Simulation summary

crystal & space group & system & theory & remark & result \\
\hline
gas-phase dissociation WO2Me2 → WO2Me + CH3 & - & - & B2GP-PLYP-D3(BJ)//ωB97X-D3(BJ) & not checked against measurements & bond dissociation energy at 0 K 3.56 eV \\
second transition state in the aqueous cleavage of the Si-H bond of Si(SiH3)(CH3)(OH)-H (a cluster model of silicon with carbon) by OH⁻ & - & 3 further explicit waters, etchant at 1 mol/L, associative path; at this point: Si-H breaks and 2 H transfers & ωB97M-V/SMD//B3LYP-D4 & - & Si-H Wiberg bond order (bond to the leaving group) 0.18; intrinsic atomic orbital charge on the central Si 1.34 e; intrinsic atomic orbital charge on the leaving H -0.48 e \\
Zr2Si & I4/mcm & r2SCAN structure & HSE06 + Boltzmann transport with a constant relaxation time & the same calculation in r2SCAN missed its lab check on Hall coefficients for a constant mean free path; a component's sign depends on the scattering that is assumed; so anisotropic that a polycrystal's value can lie far from the mean & ordinary weak-field Hall coefficient at 295 K (negative if electron-like) (field along a) 1.24 ×10⁻¹⁰ m³/C; ordinary weak-field Hall coefficient at 295 K (negative if electron-like) (field along c) 21.4 ×10⁻¹⁰ m³/C; ordinary weak-field Hall coefficient at 295 K (negative if electron-like) (averaged over directions) 7.94 ×10⁻¹⁰ m³/C \\
a-HfO$_2$/a-SiO$_2$ capacitor with TiN(001) top and bottom electrodes and an extra 1.7 O atoms per nm² & - & O atom (bonded to 1 Al at 1.86 Å and 2 Hf at 2.07 to 2.09 Å; bonded to the added Al; 1.9 Å into the amorphous HfO2 from the electrode's outer plane) at Al on Ti's site (in the electrode's outer plane against the amorphous HfO2) in a stack & DFT-r2SCAN & one small model of the interface & Bader charge of O (ground state) -1.46 e; gain of electrons on the atom with a core hole (in the bands within about 1 eV of the Fermi level) 0.00 \\
amorphous SiO2 with 4.1 OH per nm² & - & MoF6 adsorbed on a full inhibitor layer of acetic acid (bound by AcOH + OH* → C2H3O2* + H2O; 3.4 per nm²), less one molecule per cell,, 1.45 nm² cell & HSE06-D3(BJ)//r2SCAN+rVV10 & not checked against measurements; one patch of a glass that a learned potential made; the slab has a lower form & molecular adsorption energy (negative if bound) -0.25 eV \\
amorphous Al$_2$O$_3$ with 7.2 OH/nm² & - & reaction Mo(CO)6 → Mo(CO)5* + CO at a full inhibitor layer of hexafluoroacetylacetone (enol) (bound by Hhfac + OH* → C5HO2F6* + H2O; 2.7 per nm²), less one molecule per cell,, in-plane cell area 1.11 nm², pressure of the gas 10 Pa & transition-state theory on ωB97M-V//r2SCAN+rVV10 & not checked against measurements; an unconfirmed saddle; one patch of a glass that a learned potential made; the slab has a lower form; with estimated vibrations & log10 of the rate constant of the reaction from the adsorbed state in s⁻¹ (250 °C) -6.0 \\
bare W(110) & - & O atom (bonded to C, and to W of the surface; accepting an H bond from O) of intact adsorbed acetylacetone (enol), coverage 0.88 per nm² & RPBE ΔSCF on r2SCAN+rVV10 geometries & not checked against measurements & core-level O 1s binding-energy shift (relative to O bonded to C in gaseous Hacac, after adding the adsorbate-free surface's work function) -1.21 eV \\
clean AlAs(110) & - & band of the Al-As stretch of AsH bonded to Al and C (mixed with the motion of the slab's own bonds; one mode per cell) at the reacting site after the step AsH2C(CH3)3(g) → AsHC(CH3)3* + H* (at two bonded surface atoms (bare Al and bare As)), 1.4 nm² cell & rev-vdW-DF2 & not checked against measurements; the product may have lower forms & infrared intensity (per cell, field normal to the surface) 5.3 km/mol \\
Si-Si bond scission by OH⁻(aq) at the SiH$_2$-SiH$_2$ unit of cyclo-SiH$_2$(SiH$_2$)$_3$ (a molecular model of a-Si) & - & explicit solvation by 3 extra waters, 1 molar etchant, direct channel, not via an adduct & r2SCAN-D4/SMD//B3LYP-D4 & this method missed its lab check & Gibbs energy barrier at 25 °C (largest rise from the reactants or any minimum reached first) 50.3 kJ/mol; log10 of the Eyring rate per bond in s⁻¹ (25 °C, 1 mol/L of etchant) 4.0 \\
the aqueous cleavage of the Zn-O bond of Zn(OH)(H2O)2-OZn(OH)(H2O)2 (a cluster model of an oxide of In, Ga, Zn or Sn, such as IGZO or ITO) by H2PO4⁻ & - & 3 further explicit waters, etchant at 1 mol/L, a path on which the metal first binds the new group & ωB97M-V/SMD//B3LYP-D4 & this method missed its lab check; no saddle was found, so a constrained structure stands in for it; includes the metal's uptake of water; the metal may hold too few waters; forms with a further bridge, which can be much lower, were left out & electronic energy of the second transition state relative to the separated reactants (Zn-O forms) -90.4 kJ/mol \\
wurtzite ZnO & P63mc & N on O's site next to a vacancy of O, charge +2, spin 1/2, about Cs symmetry, nucleus: N with 4 Zn at 1.88 to 2.07 Å, part of the defect and with the most spin & r2SCAN on HSE06 geometries & - & quadrupole coupling eQVzz/h of ¹⁴N 4.22 MHz; net spin on the atom (in its Voronoi cell) 0.588 electrons \\
Ti adatom on a free-standing 1H-WSe$_2$ monolayer containing a single top-layer Se vacancy & - & - & rev-vdW-DF2 on r2SCAN+rVV10 geometries & not checked against measurements; from below, a trap on the path costs more to leave & barrier to pass through the sheet from where it lands (from above) 3.60 eV; barrier to pass through the sheet from where it lands (from below) 0.46 eV \\